{"compound": "Cs3AsTe3", "space_group": "P21/c", "system": "(120) surface", "method": "r²SCAN+rVV10", "E_surf [J m⁻²]": 0.25}
{"compound": "HgP₂(1 0 0) slab", "space_group": "Pna2₁", "method": "r²SCAN", "E_surf [J m⁻²]": 0.38}
{"compound": "Sn₂HgMgAs₄(1 1 0) slab", "space_group": "I4̄", "method": "r²SCAN+rVV10", "E_surf [J m⁻²]": 0.68}
{"compound": "Ti₉Sc₈ZnN₁₈(1 3 2̄) slab", "space_group": "C2/m", "method": "r²SCAN", "E_surf [J m⁻²]": 1.38}
{"compound": "InTb₂Ge₂(2 0 1) slab", "space_group": "P4/mbm", "method": "r²SCAN", "E_surf [J m⁻²]": 0.94}
{"compound": "Au₄Cs(0 1 2) slab", "space_group": "Fmmm", "method": "r²SCAN+rVV10", "remark": "perhaps lowered by a distortion", "E_surf [J m⁻²]": 0.51}
{"compound": "BiFeO₃ (bismuth ferrite)", "space_group": "Cc", "system": "(0 1 0)-oriented surface", "method": "r²SCAN+U", "E_surf [J m⁻²]": 0.95}
{"compound": "YAs (yttrium arsenide)", "space_group": "P6̄m2", "system": "(112̄2)-oriented surface", "method": "r²SCAN", "E_surf [J m⁻²]": 0.91}